Computed values

Al$_{3}$Zr (I4/mmm, No. 139), C$_{\mathrm{i}}$-Vac$_{\mathrm{Al}}$ complex, vacancy on the 4d Al site, in a hole beside the vacant site, D023 structure; DFT (PBEsol) (remark: not checked against measurements); defect formation energy relative to the lowest-energy C site at the Al-rich limit where a native defect becomes spontaneous: 2.11 eV; defect formation energy relative to the lowest-energy C site at the Zr-rich limit where a native defect becomes spontaneous: 1.24 eV; relative formation energy of C (most stable site = 0) at chemical potentials midway between the two limits: 1.68 eV